- Mg10TlGa (C2): PET-MAD-S 1.6 (machine-learned potential) lowest q = 0 optical phonon frequency ν_opt (minus sign if imaginary) 54.17 cm^-1
- CGe₃Si₂Sn₂ (Amm2): PET-OMat-S (machine-learned potential) lowest q = 0 optical phonon frequency ν_opt (minus sign if imaginary) 35.41 cm^-1
- Hf₂O₉Pb₃Zr (P4/mmm): SevenNet-l3i5 (machine-learned potential) lowest q = 0 optical phonon frequency ν_opt (minus sign if imaginary) -119.6 cm^-1
- ordered Sn₀.₅Ge₀.₅O₂ (Cmmm), uniaxial [100] strain of +0.8%: DFT-PBE lowest q = 0 optical phonon frequency ν_opt (minus sign if imaginary) 123.1 cm^-1
- HfO₄Sn (P4̄m2): DFT-PBE (remark: doubtful) lowest q = 0 optical phonon frequency ν_opt (minus sign if imaginary) 19.20 cm^-1
- Fe3Al (Fm-3m), at 2.5 GPa: DFT-PBEsol lowest q = 0 optical phonon frequency ν_opt (minus sign if imaginary) 220.5 cm^-1
- gold diantimonide (Fm3̄m): BLYP lowest q = 0 optical phonon frequency ν_opt (minus sign if imaginary) 62.49 cm^-1
- ordered In₀.₅Ga₀.₅P₀.₅Sb₀.₅ (P3m1), under 3 GPa pressure: PET-OMAD-S+D3(BJ) (machine-learned potential) lowest q = 0 optical phonon frequency ν_opt (minus sign if imaginary) 33.65 cm^-1